Calculated properties

Formula, Case, Method, Remark, Result
amorphous SiO2 layer between (110)-oriented molybdenum electrodes with an additional 1.8 oxygen atoms per square nanometre, "Ti on Si's site (2.5 Å into the amorphous SiO2 from the electrode's outer plane; nearest its centre are Ti at 0.0 Å, O at 1.9 Å and O at 1.9 Å) in a stack", PBEsol on r2SCAN geometries, "atoms' shifts narrowly missed their lab check; one small model of the interface; the stack has a lower, rebuilt form; includes a wider rearrangement of the stack", "defect-induced chemical shift of the oxygen 1s binding energy (initial state, one atom, lower-valued of 2 environments at 1.9 Å from the defect centre) -0.66 eV; initial-state O 1s core-electron binding energy shift (ΔCEBE) induced by the defect on one atom lying 1.9 Å from its centre, the higher in value of 2 classes at that radius -0.12 eV; initial-state shift in the 1s binding energy of one oxygen atom caused by the defect centered 2.0 Å away 0.25 eV; initial-state shift in the 2p binding energy of one silicon atom caused by the defect centered 2.6 Å away -0.82 eV; initial-state shift in the 3d binding energy of one molybdenum atom caused by the defect centered 2.6 Å away -0.34 eV; initial-state shift in the 2p binding energy of one silicon atom caused by the defect centered 2.7 Å away -0.19 eV"
HfO2/Si(001) stack, "O vacancy with added H (charge +1; 1.7 Å into the amorphous HfO2 from the interface; nearest its centre are H at 0.0 Å, O at 1.0 Å and O at 2.2 Å) in a stack", PBEsol on HSE06 geometries, atoms' shifts narrowly missed their lab check; one small model of the interface; atoms move off their sites; the passivant doesn't stay bonded at the defect, initial-state shift in the 1s binding energy of one oxygen atom caused by the defect centered 3.5 Å away 0.29 eV; initial-state shift in the 2p binding energy of one silicon atom caused by the defect centered 3.5 Å away 0.24 eV; initial-state shift in the 2p binding energy of one silicon atom caused by the defect centered 3.7 Å away 0.11 eV
amorphous ZrO2 layer between (001)-oriented TiN electrodes with an additional 5.2 oxygen atoms per square nanometre, "O vacancy (2.0 Å into the amorphous ZrO2 from the electrode's outer plane; nearest its centre are O at 0.4 Å, Zr at 1.9 Å and Ti at 2.0 Å) in a stack", PBEsol on r2SCAN geometries, atoms' shifts narrowly missed their lab check; one small model of the interface; includes a wider rearrangement of the stack; atoms move off their sites; the defect has rebonded away from its first site, initial-state shift in the 1s binding energy of one oxygen atom caused by the defect centered 0.4 Å away 0.50 eV; initial-state shift in the 3d binding energy of one zirconium atom caused by the defect centered 1.9 Å away 0.20 eV; initial-state shift in the 2p binding energy of one titanium atom caused by the defect centered 2.0 Å away -0.17 eV; initial-state shift in the 3d binding energy of one zirconium atom caused by the defect centered 2.2 Å away 0.08 eV; initial-state shift in the 1s binding energy of one oxygen atom caused by the defect centered 2.6 Å away 0.04 eV; initial-state shift in the 1s binding energy of one nitrogen atom caused by the defect centered 2.6 Å away 0.06 eV
SiO2 on (1-100)-oriented GaN, "O vacancy (charge 0; 4.3 Å into the amorphous SiO2 from the interface; nearest its centre are Si at 1.2 Å, Si at 1.3 Å and O at 2.2 Å) in a stack", PBEsol on HSE06 geometries, atoms' shifts narrowly missed their lab check; one small model of the interface, initial-state shift in the 1s binding energy of one oxygen atom caused by the defect centered 3.5 Å away -0.05 eV; initial-state shift in the 1s binding energy of one oxygen atom caused by the defect centered 3.6 Å away -0.05 eV
monoclinic-phase (001) HfO2 on top of a-SiO2, "O vacancy with added 2 F (charge -2; 0.2 Å into the amorphous SiO2 from the interface; nearest its centre are F at 1.1 Å, F at 1.7 Å and O at 2.1 Å) in a stack", PBEsol on HSE06 geometries, atoms' shifts narrowly missed their lab check; one small model of the interface; atoms move off their sites, "defect-induced chemical shift of the oxygen 1s binding energy (initial state, one atom, lower-valued of 2 environments at 3.1 Å from the defect centre) -2.36 eV; initial-state O 1s core-electron binding energy shift (ΔCEBE) induced by the defect on one atom lying 3.1 Å from its centre, the higher in value of 2 classes at that radius -0.62 eV; defect-induced chemical shift of the oxygen 1s binding energy (initial state, one atom, lower-valued of 2 environments at 3.4 Å from the defect centre) -0.71 eV; initial-state O 1s core-electron binding energy shift (ΔCEBE) induced by the defect on one atom lying 3.4 Å from its centre, the higher in value of 2 classes at that radius -0.58 eV; defect-induced chemical shift of the oxygen 1s binding energy (initial state, one atom, lower-valued of 2 environments at 3.5 Å from the defect centre) -1.37 eV; initial-state O 1s core-electron binding energy shift (ΔCEBE) induced by the defect on one atom lying 3.5 Å from its centre, the higher in value of 2 classes at that radius -0.65 eV"
amorphous InGaZnO4 capped with amorphous Al2O3, "O vacancy with added 2 Cl (charge +2; 1.2 Å into the amorphous InGaZnO4 from the interface; nearest its centre are Cl at 1.0 Å, Cl at 2.0 Å and O at 2.0 Å) in a stack", PBEsol on HSE06 geometries, atoms' shifts narrowly missed their lab check; one small model of the interface; includes a wider rearrangement of the stack, "defect-induced ΔEB(O 1s) (initial state, averaged over 2 atoms 3.8 Å from the defect center) 0.19 eV; initial-state shift in the 2p binding energy of one aluminum atom caused by the defect centered 4.0 Å away 0.03 eV; initial-state shift in the 1s binding energy of one oxygen atom caused by the defect centered 4.1 Å away 0.11 eV; initial-state shift in the 3d binding energy of one indium atom caused by the defect centered 4.2 Å away 0.46 eV; initial-state shift in the 2p binding energy of one zinc atom caused by the defect centered 4.9 Å away 0.21 eV; initial-state shift in the 1s binding energy of one oxygen atom caused by the defect centered 4.9 Å away 0.02 eV"
amorphous SiO2 on amorphous InGaZnO4 (model 2), "Ga vacancy with added H (charge +2; spin moment 2 μB; 2.2 Å into the amorphous InGaZnO4 from the interface; nearest its centre are H at 0.4 Å, O at 1.3 Å and O at 1.8 Å) in a stack", PBEsol on HSE06 geometries, atoms' shifts narrowly missed their lab check; one small model of the interface; includes a wider rearrangement of the stack; atoms move off their sites, initial-state shift in the 1s binding energy of one oxygen atom caused by the defect centered 3.4 Å away 0.23 eV; initial-state shift in the 1s binding energy of one oxygen atom caused by the defect centered 3.6 Å away 0.32 eV; initial-state shift in the 2p binding energy of one gallium atom caused by the defect centered 3.6 Å away 0.37 eV; initial-state shift in the 2p binding energy of one zinc atom caused by the defect centered 3.7 Å away 0.82 eV; initial-state shift in the 1s binding energy of one oxygen atom caused by the defect centered 3.8 Å away 0.39 eV; initial-state shift in the 1s binding energy of one oxygen atom caused by the defect centered 3.9 Å away 0.64 eV
Al2O3 on the In-terminated InP(001) surface, "P on In's site (charge +2; 0.4 Å into the InP from the interface; nearest its centre are P at 0.0 Å, O at 1.5 Å and O at 1.5 Å) in a stack", PBEsol on HSE06 geometries, atoms' shifts narrowly missed their lab check; one small model of the interface; includes a wider rearrangement of the stack; atoms move off their sites, initial-state shift in the 1s binding energy of one oxygen atom caused by the defect centered 3.8 Å away 0.77 eV; initial-state shift in the 2p binding energy of one phosphorus atom caused by the defect centered 4.0 Å away -0.22 eV; initial-state shift in the 1s binding energy of one oxygen atom caused by the defect centered 4.1 Å away 1.38 eV; initial-state shift in the 1s binding energy of one oxygen atom caused by the defect centered 4.2 Å away 0.20 eV